Computed values

crystal  system  functional  remark  thermodynamic charge-state transition energy (+1/0) from the valence band top of In0.5Ga0.5As [eV]  (+1/0) charge transition level below the CBM of In0.5Ga0.5As [eV]  (+1/0) charge transition level above the VBM of amorphous Al2O3 [eV]  conduction band minimum of amorphous Al2O3 minus the (+1/0) charge transition level [eV]
Ga dangling bond back-bonded to three As atoms near the Al2O3/In0.5Ga0.5As(110) interface  1.1 Å into the In0.5Ga0.5As from interface 1, its upper (110) face against Al2O3  HSE06 hybrid DFT  one site in one model; one charge is only metastable; this method failed its lab check on Si and SiC  1.02  -0.50  5.12  0.32